{"formula": "Nb3Sb", "sg": "#223", "xc": "PBE", "formation energy [eV per atom]": -0.3}
{"formula": "MnFeCo2", "sg": "#71", "xc": "WC", "computed band gap [eV]": 0.0}
{"formula": "TaNbN2", "sg": "#164", "xc": "SevenNet-0 (machine-learned potential)", "volume [Å³ per atom]": 11}
{"formula": "Ti2Mo2CN", "sg": "#44", "xc": "r²SCAN", "formation energy [eV per atom]": -0.7}
{"formula": "ZrS2", "case": "freestanding sheet", "xc": "r²SCAN", "computed smallest direct gap [eV]": 2.016}
{"formula": "TaMoSe4", "sg": "#187", "xc": "rev-vdW-DF2", "volume [Å³ per atom]": 21}
{"formula": "MoSe2", "case": "freestanding sheet", "xc": "r²SCAN", "electron affinity [eV]": 3.9}
{"formula": "Sc4AlGaN6", "sg": "#47", "case": "1/1 SL", "xc": "PBE", "mean distance from Al to its 6 nearest neighbours [Å]": 2.162}